Computed values

crystal  symmetry  theory  lowest optical-branch frequency at the BZ center (negative for an imaginary mode) [cm^-1]  average high-frequency dielectric constant  mean long-wavelength refractive index  signed birefringence (n_ε − n_ω)
TlHF2  No. 166  GGA-PBEsol  77.83  2.469  1.571  -0.031